Calculations on regular network Ga-O bond near the interface of a-InGa<sub>3</sub>Zn<sub>2</sub>O<sub>8</sub> with an a-Al<sub>2</sub>O<sub>3</sub> overlayer (1.3 Å into the amorphous Al2O3 from interface 1, total charge 0, reaction: among the atoms of Ga-O + H2, a step that breaks H-H and forms O-H and Al-H) with r²SCAN (remark: one path at one site in one model; not checked against measurements) yield a formation energy of the initial state from the neutral site and gas-phase H<sub>2</sub> of 1.00 eV and a ΔE<sub>FS</sub> vs. neutral site + H<sub>2</sub>(g) of 1.94 eV.